monoclinic Cd₂Zn₄S₃Se₃ [#8] | DFT (r2SCAN) | formation energy -0.85 eV per atom
La3AuS6 [P-1] | DFT (r2SCAN) | formation energy -1.88 eV per atom